DFT results

RPBE ΔSCF on r2SCAN+rVV10 geometries gives a surface Ru atom (bonded to 6 Al and 4 Ru, and to Ga of the adsorbate; level with the adsorbate-free surface's top heavy atom; one of 2 alike) beside reacted GaEt3 (split into C2H5Ga (on Al and Ru) and 2 × C2H5 (on Ru)) on bare RuAl(110) (coverage 1.00 per nm²) (remark: its lab check passed, but had no case like this; other products may be lower) a binding energy offset of the ruthenium 3d5/2 photoemission peak from the substrate's own peak of 0.00 eV.